First-principles data

When Co substituting for Al at the Σ5 (310)[001] symmetric tilt grain boundary in θ-CuAl2 (substituting for Al 2.3 Å from the boundary plane, one solute atom per 0.91 nm²) is calculated with r²SCAN (remark: not checked against measurements), the segregation energy from a substitutional site in bulk CuAl2 (negative if bound) is -0.28 eV.